First-principles data

Task: estimate the r2SCAN+rVV10 result for La2ThSe5 (Pnma).
Answer: conduction-band effective mass along b 0.63 mₑ, electron effective mass along [100] 0.77 mₑ and electron effective mass me* along the c direction 1.1 mₑ

Task: estimate the r2SCAN+rVV10 result for KLiScCl₅ (C2/c).
Answer: me* at 2° from c 1.1 mₑ and CB effective mass me* at 2° from the a* direction 10 mₑ

Q: What does r2SCAN+rVV10 give for BaBi₂O₄ (R-3m)?
A: The ab-plane effective electron mass is 1.3 mₑ and the electron effective mass me* along the c direction is 14 mₑ.

Q: What does r2SCAN+rVV10 give for HgSbI (C2/m)?
A: The me* at 7° from c is 0.21 mₑ, the conduction-band effective mass along b is 0.42 mₑ and the CB effective mass me* at 7° from the a* direction is 3.7 mₑ.